We ran HSE06 on r2SCAN geometries on β-Ga2O3 (C2/m) with F on 5.56% of the O sites (3.2×10²¹ cm⁻³) (periodic array of neutral dopants, site beside 3 Ga (1 of them tetrahedral), at the undoped r2SCAN lattice, site symmetry m, no spin-orbit coupling) (remark: not checked against measurements) and found that its calculated band gap of the undoped host is 4.151 eV.
When diamond-structure Si (Fd-3m) in which C replaces 1.56% of the atoms (N_C = 7.7×10²⁰ cm⁻³) (periodically doped with neutral impurities, r2SCAN cell parameters from before doping, excluding SOC) is calculated with r2SCAN (remark: not checked against measurements), the calculated band gap of the undoped host is 0.779 eV and the calculated gap between the doped cell's filled and empty bands (at the sampled k-points) is 0.774 eV.
When Nb-doped 2H-WS<sub>2</sub> (P63/mmc) with 3.12% of W sites substituted (5.7×10²⁰ cm⁻³) (neutral dopants periodically arranged in the layered bulk, cell fixed to the undoped r2SCAN+rVV10 one, spin-orbit interaction omitted) is calculated with LAK on r2SCAN+rVV10 geometries (remark: not checked against measurements), the calculated band gap of the undoped host is 1.193 eV.
When Ta-doped 2H-WS<sub>2</sub> (P63/mmc) with 2% of W sites substituted (3.7×10²⁰ cm⁻³) (neutral dopants periodically arranged in the layered bulk, cell fixed to the undoped r2SCAN+rVV10 one, spin-orbit interaction omitted) is calculated with LAK on r2SCAN+rVV10 geometries (remark: not checked against measurements), the calculated band gap of the undoped host is 1.193 eV.
When InGaZnO<sub>4</sub>:Si (R3m, 11.1% substitution on the Zn site, [Si] = 1.4×10²¹ cm⁻³) (periodically doped crystal, Ga and Zn segregated by layer, neutral dopants, cell held at the pristine r2SCAN size and shape, no spin-orbit interaction) is calculated with TASK on r2SCAN geometries (remark: not checked against measurements), the calculated band gap of the undoped host is 2.671 eV.
We ran LAK on r2SCAN geometries on the 4H polytype of SiC (P6₃mc) in which antimony occupies 0.781% of the silicon sites (3.8×10²⁰ dopants per cm³) (periodically repeated neutral dopants, h site coordinated by 4 C, r2SCAN lattice constants of the pristine host, site symmetry 3m, no SOC) (remark: not checked against measurements) and found that its calculated band gap of the undoped host is 3.008 eV.
When 2H-WS<sub>2</sub> (space group P63/mmc) doped with 2.3×10²¹ cm⁻³ bromine occupying 6.25% of the sulfur sites (neutral dopants periodically arranged in the layered bulk, cell fixed to the undoped r2SCAN+rVV10 one, spin-orbit interaction omitted) is calculated with HSE06 on r2SCAN+rVV10 geometries (remark: not checked against measurements), the calculated band gap of the undoped host is 1.576 eV.
When P63mc 4H-SiC with 2.08% Ge occupancy of the C sublattice (1.0×10²¹ cm⁻³) (periodically repeated neutral dopants, k site coordinated by 4 Si, r2SCAN lattice constants of the pristine host, site symmetry 3m, no SOC) is calculated with LAK on r2SCAN geometries (remark: not checked against measurements), the calculated band gap of the undoped host is 3.008 eV.
When Si-doped GaN (P63mc, 1.39% of Ga sites substituted, 6.1×10²⁰ cm⁻³) (periodically doped with neutral impurities, r2SCAN cell parameters from before doping, excluding SOC) is calculated with TASK on r2SCAN geometries (remark: not checked against measurements), the calculated band gap of the undoped host is 2.982 eV.
When Si<sub>3</sub>Ge (P-4m2) at a substitutional Te doping level of 1.5×10²¹/cm³ (4.17% of Si positions) (ordered alloy, periodic array of neutral dopants, site beside 2 Si and 2 Ge, at the undoped r2SCAN lattice, site symmetry mm2, no spin-orbit coupling) is calculated with HSE06 on r2SCAN geometries (remark: not checked against measurements), the calculated band gap of the undoped host is 0.905 eV.
When InP (space group F-43m) doped with 6.1×10²⁰ cm⁻³ Si occupying 3.12% of the In sublattice (neutral dopant repeated periodically, cell clamped at the dopant-free r2SCAN+rVV10 lattice, SO coupling ignored) is calculated with TASK on r2SCAN geometries (remark: not checked against measurements), the calculated band gap of the undoped host is 1.814 eV.
When InGaZnO<sub>4</sub>:Nb (R3m, 11.1% substitution on the In site, [Nb] = 1.4×10²¹ cm⁻³) (Ga and Zn on separate crystal planes, periodically arranged neutral dopants, cell fixed to the undoped r2SCAN one, site point group m, spin-orbit interaction omitted) is calculated with HSE06 on r2SCAN geometries (remark: not checked against measurements), the calculated band gap of the undoped host is 2.995 eV.
When InP (space group F-43m) doped with 7.3×10²⁰ cm⁻³ Te occupying 3.7% of the P sublattice (neutral dopant repeated periodically, cell clamped at the dopant-free r2SCAN+rVV10 lattice, SO coupling ignored) is calculated with r2SCAN (remark: not checked against measurements), the calculated band gap of the undoped host is 1.076 eV.
When InGaZnO<sub>4</sub>:F (R3m, 2.78% substitution on the O site, [F] = 1.4×10²¹ cm⁻³) (crystal with Ga and Zn in separate layers, periodic array of neutral dopants, site beside 1 Ga and 3 Zn, at the undoped r2SCAN lattice, site symmetry m, no spin-orbit coupling) is calculated with HSE06 on r2SCAN geometries (remark: not checked against measurements), the calculated band gap of the undoped host is 2.995 eV.
When As-doped 3C-SiC (F-43m) with 3.7% of the Si sites substituted (1.8×10²¹ cm⁻³) (periodically doped with neutral impurities, r2SCAN cell parameters from before doping, excluding SOC) is calculated with r2SCAN (remark: not checked against measurements), the calculated band gap of the undoped host is 1.720 eV.
We ran LAK on r2SCAN geometries on Si3Ge (P-4m2) with Sn on 4.17% of the Si sites (1.5×10²¹ cm⁻³) (ordered alloy, periodic array of neutral dopants, site beside 2 Si and 2 Ge, at the undoped r2SCAN lattice, site symmetry mm2, no spin-orbit coupling) (remark: not checked against measurements) and found that its calculated band gap of the undoped host is 0.929 eV.
We ran LAK on r2SCAN geometries on InGaZnO4 (R3m) with Sn on 25% of the Ga sites (3.1×10²¹ cm⁻³) (crystal with Ga and Zn in separate layers, periodic array of neutral dopants, at the undoped r2SCAN lattice, no spin-orbit coupling) (remark: not checked against measurements) and found that its calculated band gap of the undoped host is 1.981 eV.
We ran HSE06 on r2SCAN geometries on Ge:As (Fd-3m, 3.12 at.% substitutional, N_As = 1.4×10²¹ cm⁻³) (neutral dopants in a periodic supercell, undoped r2SCAN lattice parameters, without SOC, CBM taken at L) (remark: not checked against measurements; the band edge that is followed isn't the host's outermost in this method) and found that its calculated band gap of the undoped host is 0.733 eV.
When InP (space group F-43m) doped with 6.1×10²⁰ cm⁻³ Cd occupying 3.12% of the In sublattice (neutral dopant repeated periodically, cell clamped at the dopant-free r2SCAN+rVV10 lattice, SO coupling ignored) is calculated with TASK on r2SCAN geometries (remark: not checked against measurements), the calculated band gap of the undoped host is 1.814 eV.
We ran TASK on r2SCAN geometries on InAs (F-43m) with Tl on 6.25% of the In sites (1.1×10²¹ cm⁻³) (periodic array of neutral dopants, at the undoped r2SCAN+rVV10 lattice, no spin-orbit coupling) (remark: not checked against measurements) and found that its calculated band gap of the undoped host is 0.654 eV and its calculated gap between the doped cell's filled and empty bands (at the sampled k-points) is 0.516 eV.
When β-Ga2O3 (C2/m) with Sb on 4.17% of the Ga sites (1.6×10²¹ cm⁻³) (periodic array of neutral dopants, site beside 6 O, at the undoped r2SCAN lattice, site symmetry m, no spin-orbit coupling) is calculated with r2SCAN (remark: not checked against measurements), the calculated band gap of the undoped host is 2.964 eV.
When crystalline GaAs (F-43m) containing 6.25 S_As impurities per hundred As sites (1.4×10²¹ cm⁻³) (periodically doped with neutral impurities, r2SCAN cell parameters from before doping, excluding SOC) is calculated with TASK on r2SCAN geometries (remark: not checked against measurements), the calculated band gap of the undoped host is 1.537 eV.
When 4H-SiC (P63mc) with N on 2.08% of the C sites (1.0×10²¹ cm⁻³) (periodic array of neutral dopants, site beside 4 Si (quasi-cubic), at the undoped r2SCAN lattice, site symmetry 3m, no spin-orbit coupling) is calculated with HSE06 on r2SCAN geometries (remark: not checked against measurements), the calculated band gap of the undoped host is 3.136 eV.
When Sc-substituted In<sub>2</sub>O<sub>3</sub> (Ia-3, 3.12% of In atoms replaced, dopant density 9.5×10²⁰ cm⁻³) (periodically repeated neutral dopants, site with 6 O neighbors and point symmetry 2, r2SCAN lattice constants of the pristine host, no SOC) is calculated with LAK on r2SCAN geometries (remark: not checked against measurements), the calculated band gap of the undoped host is 1.913 eV.